First-principles data

* TaN [P-6m2], Sn migration by the interstitial mechanism: r²SCAN Bader charge of Sn (at the transition state) 0.12 e, magnetic moment of Sn (at the transition state) 0 μB, relaxation volume (at the transition state) 34.7 Å³, shortest Sn-N distance (at the transition state) 2.14 Å, shortest Sn-Ta distance (at the transition state) 2.37 Å
* Nb4N3 [I4/mmm, no. 139], substitutional Sn on the N site, most stable of the symmetry-inequivalent sites: r²SCAN Bader charge of Sn -0.92 e, magnetic moment of Sn 0 μB, relaxation volume 21.0 Å³, shortest Sn-Nb distance 2.51 Å, shortest Sn-N distance 3.11 Å
* quartz (silica) [P3221, no. 154], pair made of a K interstitial and substitutional Sn on the Si site, charge +1, atom: Sn with 4 O at 1.90 to 1.94 Å, part of the defect: r²SCAN Bader charge of Sn (ground state) 2.52 e